First-principles data

LAK + Boltzmann transport with a constant relaxation time predicts that Ni3AuSi6 [R-3m] (after r2SCAN structural relaxation) (remark: the same calculation in r2SCAN missed its lab check on Hall coefficients for a constant mean free path; so anisotropic that a polycrystal's value can lie far from the mean) has an ordinary RH at 295 K (H ∥ a, low-field limit, negative if electron-like) of 4.76 ×10⁻¹⁰ m³/C, a RH (ordinary, B → 0, B ∥ c, T = 295 K, negative if electron-like) of 2.79 ×10⁻¹⁰ m³/C and an orientationally averaged weak-field ordinary Hall coefficient at 295 K of 4.10 ×10⁻¹⁰ m³/C. PBEsol + Boltzmann transport with a constant relaxation time gives Ca2Pd2In [C2/c] (r2SCAN-optimized geometry with lattice parameters b < c < a) (remark: the same calculation in r2SCAN missed its lab check on Hall coefficients for a constant mean free path; the mean Hall coefficient's sign depends on the scattering that is assumed) an orientationally averaged weak-field ordinary Hall coefficient at 295 K of -3.82 ×10⁻¹⁰ m³/C. LAK + Boltzmann transport with a constant mean free path predicts that Lu5Pb3 [P6_3/mcm] (after r2SCAN structural relaxation) (remark: the same calculation in r2SCAN missed its lab check) has an ordinary RH at 295 K (H ∥ a, low-field limit, negative if electron-like) of -8.91 ×10⁻¹⁰ m³/C, a RH (ordinary, B → 0, B ∥ c, T = 295 K, negative if electron-like) of -1.50 ×10⁻¹⁰ m³/C and an orientationally averaged weak-field ordinary Hall coefficient at 295 K of -6.44 ×10⁻¹⁰ m³/C. r2SCAN + Boltzmann transport with a constant relaxation time predicts that BaPdAs [P-6m2] (after r2SCAN structural relaxation) (remark: this method missed its lab check on Hall coefficients for a constant mean free path; without dispersion, so weakly bound layers or chains may lie too far apart; so anisotropic that a polycrystal's value can lie far from the mean) has an ordinary RH at 295 K (H ∥ a, low-field limit, negative if electron-like) of 3.34 ×10⁻¹⁰ m³/C, a RH (ordinary, B → 0, B ∥ c, T = 295 K, negative if electron-like) of 5.21 ×10⁻¹⁰ m³/C and an orientationally averaged weak-field ordinary Hall coefficient at 295 K of 3.96 ×10⁻¹⁰ m³/C. r2SCAN+SOC + Boltzmann transport with a constant mean free path gives rock-salt YSb [Fm-3m] (r2SCAN structure) (remark: the same calculation in r2SCAN missed its lab check; without dispersion, so weakly bound layers or chains may lie too far apart; the mean Hall coefficient's sign depends on the scattering that is assumed) an ordinary RH (295 K, B → 0) of -18.9 ×10⁻¹⁰ m³/C. r2SCAN + Boltzmann transport with a constant relaxation time predicts that TlMo3Te3 [P6_3/m] (after r2SCAN structural relaxation) (remark: this method missed its lab check on Hall coefficients for a constant mean free path; without dispersion, so weakly bound layers or chains may lie too far apart; its Fermi surface is small, so slight doping could change this greatly; a component's sign depends on the scattering that is assumed; so anisotropic that a polycrystal's value can lie far from the mean; numerically unsure, as it hardly conducts in one direction) has an ordinary RH at 295 K (H ∥ a, low-field limit, negative if electron-like) of 34.6 ×10⁻¹⁰ m³/C, a RH (ordinary, B → 0, B ∥ c, T = 295 K, negative if electron-like) of -1340 ×10⁻¹⁰ m³/C and an orientationally averaged weak-field ordinary Hall coefficient at 295 K of -423 ×10⁻¹⁰ m³/C. LAK + Boltzmann transport with a constant mean free path gives Hf5GaSn3 [P6_3/mcm] (after r2SCAN structural relaxation) (remark: the same calculation in r2SCAN missed its lab check; so anisotropic that a polycrystal's value can lie far from the mean) an ordinary RH at 295 K (H ∥ a, low-field limit, negative if electron-like) of -0.296 ×10⁻¹⁰ m³/C, a RH (ordinary, B → 0, B ∥ c, T = 295 K, negative if electron-like) of -4.86 ×10⁻¹⁰ m³/C and an orientationally averaged weak-field ordinary Hall coefficient at 295 K of -1.82 ×10⁻¹⁰ m³/C. r2SCAN + Boltzmann transport with a constant mean free path gives Pt2Sn3 [P63/mmc] (r2SCAN structure) (remark: this method missed its lab check; the bands' parts of the mean Hall coefficient nearly cancel, so unequal scattering could change even its sign; so anisotropic that a polycrystal's value can lie far from the mean) an ordinary RH at 295 K (H ∥ a, low-field limit, negative if electron-like) of 0.024 ×10⁻¹⁰ m³/C, a RH (ordinary, B → 0, B ∥ c, T = 295 K, negative if electron-like) of 0.623 ×10⁻¹⁰ m³/C and an orientationally averaged weak-field ordinary Hall coefficient at 295 K of 0.224 ×10⁻¹⁰ m³/C.